DFT results

| compound | system | theory | remark | mean electron effective mass [m_e] |
|---|---|---|---|---|
| cubic CsSnBr3 | +1% isotropic strain within the (110) plane | DFT-r2SCAN | doubtful: the result may have an error that comes from the set-up or the analysis | 0.14 |